The reaction Ru(EtCp)2 → C14H17Ru* + H* (by C-H scission; Ru(EtCp)2 = bis(ethylcyclopentadienyl)ruthenium) at a full inhibitor layer of 1-hexene (bound by BuCHCH2 → C6H11* + ½ H2; 4.4 per nm²), less one molecule per cell, on pristine Ru(0001) (1.57 nm² periodic slab model) was studied in r2SCAN+rVV10 (remark: not checked against measurements; an unconfirmed saddle), where its energy of the transition state with respect to the separated reactants equals -0.21 eV, its ΔE‡ (from the adsorbed state) equals 0.79 eV and its ETS(inhibited) − ETS(uninhibited), each at its best site equals 2.08 eV.
Within optB88-vdW//r2SCAN+rVV10, the reaction Ru(EtCp)2 → C14H17Ru* + H* (by C-H scission; Ru(EtCp)2 = bis(ethylcyclopentadienyl)ruthenium) at a full inhibitor layer of (dimethylamino)trimethylsilane (bound by SiMe3(NMe2) → SiC5H14N* + ½ H2; 1.9 per nm²) on pristine Cu(110) (1.08 nm² periodic slab model) (remark: not checked against measurements) is found to have an energy of the transition state with respect to the separated reactants of 1.13 eV, a ΔE‡ (from the adsorbed state) of 2.13 eV, an ETS(inhibited) − ETS(uninhibited), each at its best site of 1.21 eV and a final-state energy with products adsorbed, relative to reactants at infinite separation of 0.26 eV.
Within r2SCAN+rVV10, the reaction [C7H17NO2Si]H* + Hf(NMe2)4 → [C7H17NO2Si]Hf(NMe2)3* + HNMe2 (Hf(NMe2)4 = tetrakis(dimethylamido)hafnium) at a full inhibitor layer of (3-aminopropyl)triethoxysilane (bound by APTES + H* → SiC7H18NO2* + C2H6O; 1.7 per nm²), less one molecule per cell, on amorphous HfO₂ with 6.7 OH per 100 Å² of surface (1.19 nm² periodic slab model) (remark: not checked against measurements; one patch of a glass that a learned potential made; the reference layer relaxed to a lower form) is found to have an energy of the transition state with respect to the separated reactants of 0.24 eV, a ΔE‡ (from the adsorbed state) of 1.70 eV, a final-state energy with products adsorbed, relative to reactants at infinite separation of -0.65 eV and a reaction energy including product desorption, relative to the separated reactants of -0.08 eV.
The reaction Si2H6 → SiH2(SiH3)* + H* (with one of the surface's OH pulled off it and onto the Si, so that the unit has no bond to the surface) on amorphous Al₂O₃ with 7.2 OH per 100 Å² of surface (1.11 nm² periodic slab model) was studied in ωB97M-V//r2SCAN+rVV10 (remark: r2SCAN+rVV10 missed its lab check on barriers; a lower path may exist; one patch of a glass that a learned potential made; the saddle may be that of another motion; the slab has a lower form), where its energy of the transition state with respect to the separated reactants equals 0.85 eV.
The reaction O-[C3H9Si]* + Al(iBu)3 → O-Al(iBu)2* + [C3H9Si]iBu (Al(iBu)3 = triisobutylaluminium) at a full inhibitor layer of (dimethylamino)trimethylsilane (bound by SiMe3(NMe2) + H* → SiC3H9* + C2H7N; 2.8 per nm²), less one molecule per cell, on amorphous SiO₂ with 4.1 OH per 100 Å² of surface (1.45 nm² periodic slab model) was studied in optB88-vdW//r2SCAN+rVV10 (remark: not checked against measurements; one patch of a glass that a learned potential made; the slab has a lower form), where its energy of the transition state with respect to the separated reactants equals 1.05 eV and its ΔE‡ (from the adsorbed state) equals 2.40 eV.
The reaction [C4H7O]* + Ru(tmm)(CO)3 → [C4H7O]Ru(tmm)(CO)2* + CO (Ru(tmm)(CO)3 = tricarbonyl(trimethylenemethane)ruthenium) at a full inhibitor layer of butanal (bound by butanal → C4H7O* + ½ H2; 6.1 per nm²), less one molecule per cell, on pristine Co(0001) (1.47 nm² periodic slab model) was studied in rev-vdW-DF2//r2SCAN+rVV10 (remark: not checked against measurements; a structure isn't fully relaxed; from a constrained structure, not a true saddle; the reference layer relaxed to a lower form), where its energy of the transition state with respect to the separated reactants equals 3.96 eV and its ΔE‡ (from the adsorbed state) equals 4.28 eV.
The reaction MoO2Br2 → MoO2Br* + Br* (with one of the surface's O pulled off it and onto the Mo in the product's settled form) on wurtzite-type CoO(0001) surface with a bridging OH coverage of 5.7 nm⁻² (model of the native oxide of Co) (1.40 nm² periodic slab model) was studied in HSE06-D3(BJ)//r2SCAN+rVV10 (remark: r2SCAN+rVV10 missed its lab check on barriers; a lower path may exist; an unconfirmed saddle), where its energy of the transition state with respect to the separated reactants equals -2.16 eV.
The reaction [C4H9S]* + Hf(MeCp)2Me2 → Me* + [C4H9S]Hf(MeCp)2Me (Hf(MeCp)2Me2 = dimethylbis(methylcyclopentadienyl)hafnium) at a full inhibitor layer of butanethiol (bound by BuSH → C4H9S* + ½ H2; 6.1 per nm²) on pristine W(110) (1.48 nm² periodic slab model) was studied in r2SCAN+rVV10 (remark: not checked against measurements; a structure isn't fully relaxed; an inhibitor lifts off the surface, over an unknown barrier; from a constrained structure, not a true saddle), where its energy of the transition state with respect to the separated reactants equals 4.77 eV and its ΔE‡ (from the adsorbed state) equals 5.29 eV.
The reaction Si(OH)(OtBu)3 → Si(OH)(OtBu)2* + OtBu* (Si(OH)(OtBu)3 = tris(tert-butoxy)(hydroxy)silane) at a full inhibitor layer of butanethiol (bound by BuSH → C4H9S* + ½ H2; 5.9 per nm²) on pristine Mo(110) (1.54 nm² periodic slab model) was studied in rev-vdW-DF2//r2SCAN+rVV10 (remark: not checked against measurements; a structure isn't fully relaxed; a surface atom is drawn up, over an unknown barrier; from a constrained structure, not a true saddle), where its energy of the transition state with respect to the separated reactants equals 9.86 eV, its ΔE‡ (from the adsorbed state) equals 10.42 eV and its ETS(inhibited) − ETS(uninhibited), each at its best site equals 11.26 eV.
The reaction O-H* + HfCp(NMe2)3 → O-Hf(NMe2)3* + CpH (HfCp(NMe2)3 = (cyclopentadienyl)tris(dimethylamido)hafnium) on hydroxylated hexagonal La2O3(0001), with 10.0 OH per nm² (1.20 nm² cell) was studied in r2SCAN+rVV10 (remark: this method missed its lab check on barriers; a lower path may exist; other bonds change too; the slab has a lower form; the surface has many forms, and lower ones may exist), where its energy of the transition state with respect to the separated reactants equals -0.67 eV.
Within rev-vdW-DF2//r2SCAN+rVV10, the reaction O-[C6H11]* + Hf(NMe2)4 → O-Hf(NMe2)3* + [C6H11]NMe2 (Hf(NMe2)4 = tetrakis(dimethylamido)hafnium) at a full inhibitor layer of 3-hexyne (bound by hexyne + H* → C6H11*; 3.1 per nm²) on O-terminated TiN(111) with 1 ML O on the sites of the next N layer and H on 1/3 of the O atoms (1.62 nm² periodic slab model) (remark: not checked against measurements; from a constrained structure, not a true saddle; other bonds change too) is found to have an energy of the transition state with respect to the separated reactants of 5.70 eV and a ΔE‡ (from the adsorbed state) of 6.31 eV.
The reaction [C6H5O]* + MoCl5 → Cl* + [C6H5O]MoCl4 at a full inhibitor layer of phenol (bound by phenol → C6H5O* + H*; 1.7 per nm²) on amorphous Si3N4 with 4.3 NH2 and 4.3 NH per nm² (1.16 nm² cell) was studied in rev-vdW-DF2//r2SCAN+rVV10 (remark: not checked against measurements; from a constrained structure, not a true saddle; its edge-sharing tetrahedra may be unusually reactive; one patch of a glass that a learned potential made; the slab has a lower form), where its energy of the transition state with respect to the separated reactants equals 0.43 eV and its ΔE‡ (from the adsorbed state) equals 1.83 eV.
Within r2SCAN+rVV10, the reaction Ru(tmm)(CO)3 → Ru(tmm)(CO)3* (between the inhibitors; Ru(tmm)(CO)3 = tricarbonyl(trimethylenemethane)ruthenium) at a full inhibitor layer of pyridine (bound by pyridine → C5H4N* + ½ H2; 4.2 per nm²), less one molecule per cell, on bare Pt(111) (1.67 nm² cell) (remark: not checked against measurements; the inhibitors move aside, over an unknown barrier; the top may be a constrained point on the way into the layer) is found to have an energy of the transition state with respect to the separated reactants of 0.06 eV and a ΔE‡ (from the adsorbed state) of 0.67 eV.
Within r2SCAN+rVV10, the reaction O-H* + MoCl5 → O-MoCl4* + HCl at a full inhibitor layer of (dimethylamino)trimethylsilane (bound by SiMe3(NMe2) + H* → SiC3H9* + C2H7N; 2.7 per nm²) on amorphous MoO₃ with 4.1 OH/nm² (model of the native oxide on Mo) (1.46 nm² periodic slab model) (remark: not checked against measurements; a surface atom is drawn up, over an unknown barrier; from a constrained structure, not a true saddle; may be too low, as electrons probably enter the slab's coarsely sampled conduction band; one patch of a glass that a learned potential made; the true top may be higher) is found to have an energy of the transition state with respect to the separated reactants of -0.47 eV, a ΔE‡ (from the adsorbed state) of 0.24 eV and an ETS(inhibited) − ETS(uninhibited), each at its best site of -0.18 eV.
The reaction Ru(EtCp)2 → Ru(EtCp)* + EtCp* (Ru(EtCp)2 = bis(ethylcyclopentadienyl)ruthenium) on bare Ir(111) (1.02 nm² cell) was studied in r2SCAN+rVV10 (remark: this method missed its lab check on barriers; a higher saddle may lie on the way; crowded by its periodic images), where its energy of the transition state with respect to the separated reactants equals -2.40 eV.
Within ωB97M-V//r2SCAN+rVV10, the reaction Ru(tmm)(CO)3 → Ru(tmm)(CO)2* + CO (Ru(tmm)(CO)3 = tricarbonyl(trimethylenemethane)ruthenium) at a full inhibitor layer of butylphosphonic acid (bound by BuPO3H2 + OH* → PC4H10O3* + H2O; 4.7 per nm²) on amorphous Ta2O5 with 4.7 OH per nm² (1.27 nm² cell) (remark: not checked against measurements; a structure isn't fully relaxed; from a constrained structure, not a true saddle; one patch of a glass that a learned potential made; other bonds change too; the inhibitors move aside, over an unknown barrier; the slab has a lower form) is found to have an energy of the transition state with respect to the separated reactants of 9.39 eV, a ΔE‡ (from the adsorbed state) of 10.02 eV and an ETS(inhibited) − ETS(uninhibited), each at its best site of 8.75 eV.
Within optB88-vdW//r2SCAN+rVV10, the reaction Hf(NEtMe)4 → Hf(NEtMe)3* + NEtMe* (Hf(NEtMe)4 = tetrakis(ethylmethylamido)hafnium) on bare WC(0001), ending in W (0.88 nm² cell) (remark: r2SCAN+rVV10 missed its lab check on barriers; crowded by its periodic images) is found to have an energy of the transition state with respect to the separated reactants of -2.72 eV.
The reaction O-[C3H9Si]* + Hf(NMe2)4 → O-Hf(NMe2)3* + [C3H9Si]NMe2 (Hf(NMe2)4 = tetrakis(dimethylamido)hafnium) at a full inhibitor layer of (dimethylamino)trimethylsilane (bound by SiMe3(NMe2) + H* → SiC3H9* + C2H7N; 3.3 per nm²) on Si0.5Ge0.5(100), with OH on each dimer's Si and H on its Ge, on alternate sides of the row (1.22 nm² cell) was studied in ωB97M-V//r2SCAN+rVV10 (remark: not checked against measurements; from a constrained structure, not a true saddle; one random arrangement of the alloy), where its energy of the transition state with respect to the separated reactants equals 2.25 eV and its ΔE‡ (from the adsorbed state) equals 2.96 eV.
The reaction O-H* + Hf(NEtMe)4 → O-Hf(NEtMe)3* + HNEtMe (Hf(NEtMe)4 = tetrakis(ethylmethylamido)hafnium) on disordered RuO₂ on Ru(0001) with an OH density of 3.8 nm⁻² (ruthenium native-oxide model) (1.57 nm² periodic slab model) was studied in optB88-vdW//r2SCAN+rVV10 (remark: r2SCAN+rVV10 missed its lab check on barriers; a lower path may exist; a structure isn't fully relaxed; its electronic state is in doubt; one patch of a glass that a learned potential made), where its energy of the transition state with respect to the separated reactants equals -2.62 eV.
Within r2SCAN+rVV10, the reaction O-H* + HfCp(NMe2)3 → O-Hf(NMe2)3* + CpH (with further changes of bonds; HfCp(NMe2)3 = (cyclopentadienyl)tris(dimethylamido)hafnium) on hydroxylated rutile SnO₂(110) surface, terminal OH density 4.7 nm⁻² and bridging OH density 4.7 nm⁻² (1.29 nm² periodic slab model) (remark: this method missed its lab check on barriers; a higher saddle may lie on the way; a lower path may exist; sensitive to the slab's thickness) is found to have an energy of the transition state with respect to the separated reactants of 0.07 eV.
Within HSE06-D3(BJ)//r2SCAN+rVV10, the reaction HfCl4 → HfCl3* + Cl* at a full inhibitor layer of aniline (bound by aniline + OH* → C6H6N* + H2O; 4.9 per nm²), less one molecule per cell, on hydroxyl-covered wurtzite ZnO(0001) (bridging OH coverage 5.6 nm⁻²) (1.44 nm² periodic slab model) (remark: not checked against measurements; from a constrained structure, not a true saddle; the polar slab has an unscreened field; the top may be a constrained point on the way into the layer) is found to have an energy of the transition state with respect to the separated reactants of 0.32 eV.
The reaction [C5H4N]* + MoO2Cl2 → Cl* + [C5H4N]MoO2Cl* at a full inhibitor layer of pyridine (bound by pyridine → C5H4N* + ½ H2; 5.2 per nm²) on bare cubic TaN(100), distorted (1.54 nm² cell) was studied in rev-vdW-DF2//r2SCAN+rVV10 (remark: not checked against measurements; a higher saddle may lie on the way; from a constrained structure, not a true saddle; its electronic state is in doubt; the ideal slab's distortion is peculiar to this cell; the reference layer relaxed to a lower form; the top is only an upper limit; the top may be a constrained point on the way into the layer), where its energy of the transition state with respect to the separated reactants equals 2.61 eV.
Within optB88-vdW//r2SCAN+rVV10, the reaction N-H* + MoO2Cl2 → N-MoOCl2(OH)* at a full inhibitor layer of butanethiol (bound by BuSH + NH2* → C4H9S* + NH3; 3.4 per nm²), less one molecule per cell, on Si(100)-(2×1), with one NH2 and one H on each dimer, and every NH2 on the same side of the row (1.18 nm² cell) (remark: not checked against measurements) is found to have an energy of the transition state with respect to the separated reactants of 0.44 eV, a ΔE‡ (from the adsorbed state) of 1.70 eV, an ETS(inhibited) − ETS(uninhibited), each at its best site of 1.18 eV and a final-state energy with products adsorbed, relative to reactants at infinite separation of -0.68 eV.